Calculated properties

DFT (PBEsol) run on Mo2Co3Si4 (molybdenum cobalt silicide) (Imm2) finished: theoretical band gap = 0.00 eV
DFT (PBEsol) run on MgNi2In intermetallic (P63/mmc), (10-10) face, 7.4 Å film (remark: doubtful) finished: density of states within about 0.2 eV of the Fermi level = 0.698 states/eV per atom